r2SCAN+rVV10 gives Bi2Se5Sn2 (P2_1/m, #11) an exfoliation energy of 24.7 meV/Å² and an exfoliation energy without the dispersion term of 8.9 meV/Å².
HSE gives BaCaMg2Nb2N6 (Pmmn) a calculated least direct gap of 1.83 eV.
r2SCAN+rVV10, with faces that a learned potential relaxed and DFT didn't gives Sn (P43212) a formation energy of a 5 nm particle, from slabs that a learned potential relaxed and DFT didn't of 0.224 eV per atom.
r2SCAN+rVV10 predicts that Ti2SbTe2 (P63/mmc) has a magnetic moment of 0.00 μB/atom.
r2SCAN+rVV10 gives the (0001) surface plane of La2O3 (lanthanum oxide) (R-3c, #167) a surface energy of 1.20 J/m2.
r²SCAN gives the (112) surface of Ni2Ir3B3 (Imm2) (slab: large) an adsorption energy of H2O by r2SCAN of -0.99 eV, an adsorption energy of NH3 by r2SCAN of -1.68 eV and an adsorption energy of H2O less that of NH3 by r2SCAN of 0.69 eV.
r²SCAN predicts that F6MgRb2Zn (P4/mmm, #123) has an electronic permittivity by r2SCAN of 2.26.
r2SCAN+rVV10 predicts that the Cl4In3K (12-32) surface (R3m, #160) (remark: perhaps lowered by a distortion) has a surface energy of 0.25 J/m2.
r²SCAN predicts that a neutral Ni monovacancy in Ga3Ni2 (P-3m1, #164) (Ni-rich conditions) has a formation energy of 0.51 eV.
r2SCAN+rVV10 predicts that KAlSiTeSe3 (P1) has a bulk modulus of 18 GPa.
the study of adsorption in HSE06+D4 (starting from r2SCAN+rVV10's structures) gives the NiP4Pd (100) surface (P2/c, #13) an adsorption energy of CO by HSE06+D4 of -0.76 eV.
r²SCAN gives Zn8TeSe4S3 (P3m1) a calculated band gap of 0.86 eV.